With vdW-DF3-opt2, we obtain for Ir substituting for Co in Ba2CoZnN (space group P4/mmm) (1 in 6) a density of states within about 0.4 eV of the Fermi energy of 0.625 states/eV per atom.
Calculations on Bi substituting for Te in In2Te (space group P-3m1) (1 in 9) with DFT-r2SCAN (remark: doubtful) yield a density of states within about 0.4 eV of the Fermi energy of 0.260 states/eV per atom.
With WC, we obtain for a neutral Zr antisite on the Au site (site 1 of 2) in Zr3Ti3Au2 (space group Pmm2) (32-atom cell) a density of states within about 0.4 eV of the Fermi energy of 1.208 states/eV per atom.
Calculations on a neutral vacancy on the Si sublattice (next to 3 Au) in Y2AuCuSi2 (space group P-6m2) (24-atom cell) with r2SCAN+SOC yield a density of states within about 0.4 eV of the Fermi energy of 0.462 states/eV per atom.
With DFT-r2SCAN, we obtain for Mn substituting for Mg (4-fold site) in β′-Mg9Si5 (1 in 18) a density of states within about 0.4 eV of the Fermi energy of 0.107 states/eV per atom, a spin polarization near E_F of -28.44 %, a total spin magnetic moment of the cell of 4.921 Bohr magnetons and a largest atomic spin magnetic moment of 4.088 Bohr magnetons.
Calculations on PdAu2Sn3 (space group R-3c) with SOGGA yield a density of states within about 0.4 eV of the Fermi energy of 0.361 states/eV per atom.
With DFT-HSE06, we obtain for Fe2Pd4Se3S (space group Cm) a density of states within about 0.4 eV of the Fermi energy of 0.262 states/eV per atom.
Calculations on a neutral Zr vacancy in Zr2N (space group P-3m1) (27-atom cell) with DFT-r2SCAN yield a density of states within about 0.4 eV of the Fermi energy of 0.705 states/eV per atom.
With DFT-r2SCAN, we obtain for Se substituting for Te (next to 3 Ca, 1 La and 2 Y) in Ca4LaY3Te8 (space group R-3m) (1 in 16) a density of states within about 0.4 eV of the Fermi energy of 0.433 states/eV per atom.
Calculations on Ti3Pt (space group Pm-3n) with DFT-HSE06 yield a density of states within about 0.4 eV of the Fermi energy of 0.860 states/eV per atom.
Calculations on MoGeSi (space group P4/nmm) with MS1 yield a density of states within about 0.4 eV of the Fermi energy of 0.128 states/eV per atom.
With HISS, we obtain for Zr4PdAu (space group P4/mmm) a density of states within about 0.4 eV of the Fermi energy of 0.476 states/eV per atom.
With DFT-r2SCAN, we obtain for Y substituting for Sb in rhombohedral Sb (space group R-3m) (1.85% Y) a density of states within about 0.4 eV of the Fermi energy of 0.157 states/eV per atom.
Calculations on Y2Sc2CdIn11 (space group Cm) (close pair) with HISS yield a density of states within about 0.4 eV of the Fermi energy of 0.352 states/eV per atom.
Calculations on TaIrCu2Ni2 (space group Imm2) with DFT-HSE06 yield a density of states within about 0.4 eV of the Fermi energy of 0.461 states/eV per atom, a modulus of rigidity (Hill average) of 97.19 GPa, a polycrystalline Young's modulus (Hill) of 257.2 GPa, an ω_max(Γ) of the simulation cell of 417.6 cm^-1, a TaIrCu4–TaIrNi4 mixing energy (F-43m endmembers as reference) of 27.41 meV atom⁻¹ and a ν_H of 0.323.
With DFT-r2SCAN, we obtain for PdAu4In (space group P-1) a density of states within about 0.4 eV of the Fermi energy of 0.314 states/eV per atom.
With r2SCAN+rVV10, we obtain for Pt2NiAl3 (space group P4/mmm) a density of states within about 0.4 eV of the Fermi energy of 0.346 states/eV per atom.
Calculations on antiperovskite MgCo3C (space group Pm-3m) with DFT-PBEsol yield a density of states within about 0.4 eV of the Fermi energy of 0.915 states/eV per atom, a spin polarization near E_F of -26.87 % and a largest atomic spin magnetic moment of 0.369 Bohr magnetons.
Calculations on N substituting for C in Hf4AuC2S (space group P-6m2) (1 in 8) with rev-vdW-DF2 yield a density of states within about 0.4 eV of the Fermi energy of 0.424 states/eV per atom.
With DFT-r2SCAN, we obtain for Li2IrSi3 (space group P63/mmc) a density of states within about 0.4 eV of the Fermi energy of 0.260 states/eV per atom.
Calculations on a neutral vacancy on the Ir sublattice in HfTiIr2Co2Zn2 (space group P-4m2) (32-atom cell) with r2SCAN+rVV10 yield a density of states within about 0.4 eV of the Fermi energy of 0.343 states/eV per atom.
Calculations on Au7Ag3Sn2 (space group P2/m) with DFT (LDA) yield a density of states within about 0.4 eV of the Fermi energy of 0.361 states/eV per atom.
Calculations on Li substituting for W in orthorhombic tungsten diphosphide (1 in 12) with DFT-PBEsol yield a density of states within about 0.4 eV of the Fermi energy of 0.215 states/eV per atom.
With DFT-PBEsol, we obtain for Ti5Ge2Bi (space group Fmmm) a density of states within about 0.4 eV of the Fermi energy of 1.024 states/eV per atom.
Calculations on vanadium substituting for Nb in Nb2NiSi2 (space group Immm) (12.5% V) with TM yield a density of states within about 0.4 eV of the Fermi energy of 0.379 states/eV per atom.
With DFT-HSE06, we obtain for a neutral vacancy on the Sn sublattice (site 1 of 2) in Au4CuInSn6 (space group R3) (24-atom cell) a density of states within about 0.4 eV of the Fermi energy of 0.339 states/eV per atom.
With PBEsol+D3, we obtain for NaCl-type copper monoxide a density of states within about 0.4 eV of the Fermi energy of 0.725 states/eV per atom.
With DFT-HSE06, we obtain for Hf3Ru2Ir (space group P4/mmm) a density of states within about 0.4 eV of the Fermi energy of 0.380 states/eV per atom.
Calculations on a neutral As-on-Mn antisite in BaMn2As2O (space group P4/mmm) (24-atom cell) with DFT-PBEsol yield a density of states within about 0.4 eV of the Fermi energy of 0.563 states/eV per atom, a spin polarization near E_F of -6.34 %, a total spin magnetic moment of the cell of 3.704 Bohr magnetons and a largest atomic spin magnetic moment of 3.038 Bohr magnetons.
With OFR2, we obtain for Pt substituting for Au in NbAu2 (space group Cmcm) (1 in 24) a density of states within about 0.4 eV of the Fermi energy of 0.595 states/eV per atom.
With optB88-vdW, we obtain for a neutral Ca-on-Al antisite in CaZn2Al2 (space group I4/mmm) (25-atom cell) a density of states within about 0.4 eV of the Fermi energy of 0.369 states/eV per atom.
Calculations on Ga substituting for Al (next to 9 Al and 3 Cr) in CrAl5 (space group C2/c) (1 in 30) with DFT-r2SCAN yield a density of states within about 0.4 eV of the Fermi energy of 0.347 states/eV per atom.